## PbCd2STe2 (space group P3m1), Zn substituting for Cd (next to 4 Te), 1 in 8
optPBE-vdW results
substitution energy: 0.04 eV

## Ba4Ga (space group I4/m)
DFT-PBEsol results
cell volume per atom: 46.8 Å3/atom

## BaSrIr4CuSb3 (space group I212121)
DFT-r2SCAN results
ΔH_f: -0.48 eV/atom

## PtNi3GeSi3 (space group R3), Sb-for-Ge substitution (Sb_Ge), 1 out of 4
DFT-PBEsol results
substitution energy: 0.15 eV